DFT results

gas-phase reaction SiCp(NMe2)3 → SiCp(NMe2)2 + NMe2
functional: a collision-limit estimate on CCSD(T)//PBE0-D3(BJ)
remark: not checked against measurements
log10 of the upper limit to the high-pressure-limit rate constant (s⁻¹) at 200 °C: -23.9
log10 of the upper limit to the high-pressure-limit rate constant (s⁻¹) at 300 °C: -16.1
log10 of the upper limit to the high-pressure-limit rate constant (s⁻¹) at 400 °C: -10.6

self-trapped-hole peroxide state (q = +2) in amorphous InGaZnO₄ quenched at 270 K/ps, within a few Å of an O atom contributing to the VBM, initially fourfold coordinated by Zn (1.94, 1.99, 2.00 Å) and In (2.22 Å)
functional: DD-PBE0
remark: a learned potential made the glass; not checked against measurements, and a related check on crystals missed; a single hole may be bound too weakly; one site in one model; includes a lasting rearrangement of the glass
effective U parameter (correlation energy): -0.93 eV